With r2SCAN, we obtain for NbLi2SbO6 [P-1, No. 2] an E_compound − E_competing phases of 32 meV per atom.
With r2SCAN, we obtain for PtNi2Si [I4/mcm, No. 140] an E_compound − E_competing phases of 19 meV per atom and a density of states at the Fermi level of 0.27 per eV per atom.